Simulation summary

| Compound | Space group | System | Theory | Result |
|---|---|---|---|---|
| SrMnIn$_3$ | Pm$\bar{3}$m | [001] axis strained uniaxially by +1% | PBEsol+DMFT | highest long-lived on-site d-electron moment in the paramagnetic (PM) phase 3.170 Bohr magnetons; largest unscreened (instantaneous) d-shell local moment 3.432 Bohr magnetons |
| Co$_6$Al | R$\bar{3}$ | - | PBEsol+DMFT | highest long-lived on-site d-electron moment in the paramagnetic (PM) phase 1.070 Bohr magnetons; largest unscreened (instantaneous) d-shell local moment 1.671 Bohr magnetons; mass enhancement factor 3.443 |
| TaFeGa$_5$ | P4/mmm | - | PBEsol+DMFT | highest long-lived on-site d-electron moment in the paramagnetic (PM) phase 0.228 Bohr magnetons; largest unscreened (instantaneous) d-shell local moment 1.681 Bohr magnetons; mass enhancement factor 1.160 |
| La$_2$Fe$_{17}$ | R$\bar{3}$m | - | PBEsol+DMFT | highest long-lived on-site d-electron moment in the paramagnetic (PM) phase 1.412 Bohr magnetons; largest unscreened (instantaneous) d-shell local moment 2.212 Bohr magnetons; mass enhancement factor 2.866 |
| ScCr$_2$AlO$_6$ | R3 | uniaxial ε_[0001] = +1.6%, ε$_⊥$ = 0 | PBEsol+DMFT | highest long-lived on-site d-electron moment in the paramagnetic (PM) phase 2.919 Bohr magnetons; largest unscreened (instantaneous) d-shell local moment 3.061 Bohr magnetons |
| CsCoS₂ | R3m, No. 160 | using the CsIrS₂ cell parameters | PBEsol+DMFT | highest long-lived on-site d-electron moment in the paramagnetic (PM) phase 0.034 Bohr magnetons; largest unscreened (instantaneous) d-shell local moment 1.337 Bohr magnetons |
| α-MoB | - | 6 GPa | PBEsol+DMFT | highest long-lived on-site d-electron moment in the paramagnetic (PM) phase 0.061 Bohr magnetons; largest unscreened (instantaneous) d-shell local moment 1.714 Bohr magnetons; mass enhancement factor 1.076 |
| Co$_2$Cu$_3$In$_5$ | P3m1 | 8 GPa | PBEsol+DMFT | highest long-lived on-site d-electron moment in the paramagnetic (PM) phase 0.646 Bohr magnetons; largest unscreened (instantaneous) d-shell local moment 1.533 Bohr magnetons; mass enhancement factor 2.021 |
| FeCo$_3$Ni | P2$_1$/m | keeping the FeCo$_3$Pt lattice | PBEsol+DMFT | highest long-lived on-site d-electron moment in the paramagnetic (PM) phase 2.493 Bohr magnetons; largest unscreened (instantaneous) d-shell local moment 2.746 Bohr magnetons |
| Cu3Au-type VPt$_3$ | - | 1.5 GPa | PBEsol+DMFT | highest long-lived on-site d-electron moment in the paramagnetic (PM) phase 1.286 Bohr magnetons; largest unscreened (instantaneous) d-shell local moment 2.184 Bohr magnetons; mass enhancement factor 2.013 |
| Pt5Ni7 | P2 | - | PBEsol+DMFT | highest long-lived on-site d-electron moment in the paramagnetic (PM) phase 0.442 Bohr magnetons; largest unscreened (instantaneous) d-shell local moment 1.058 Bohr magnetons; mass enhancement factor 1.953 |
| Co$_6$In$_2$SnSb | P$\bar{6}$m2 | - | PBEsol+DMFT | highest long-lived on-site d-electron moment in the paramagnetic (PM) phase 0.931 Bohr magnetons; largest unscreened (instantaneous) d-shell local moment 1.614 Bohr magnetons; mass enhancement factor 2.441 |
| MoW | P4/nmm | - | PBEsol+DMFT | highest long-lived on-site d-electron moment in the paramagnetic (PM) phase 0.026 Bohr magnetons; largest unscreened (instantaneous) d-shell local moment 1.731 Bohr magnetons; mass enhancement factor 1.052 |
| CaRuPb$_2$O$_6$ | R3 | R3 ordering, 43% unlike pairs | PBEsol+DMFT | highest long-lived on-site d-electron moment in the paramagnetic (PM) phase 1.636 Bohr magnetons; largest unscreened (instantaneous) d-shell local moment 2.217 Bohr magnetons |
| SrMnPb | P4/nmm | keeping the SrMnGe lattice | PBEsol+DMFT | highest long-lived on-site d-electron moment in the paramagnetic (PM) phase 3.188 Bohr magnetons; largest unscreened (instantaneous) d-shell local moment 3.407 Bohr magnetons |
| NbPt$_2$S$_3$Se$_3$ | Cm | - | PBEsol+DMFT | highest long-lived on-site d-electron moment in the paramagnetic (PM) phase 0.093 Bohr magnetons; largest unscreened (instantaneous) d-shell local moment 1.652 Bohr magnetons; mass enhancement factor 1.039 |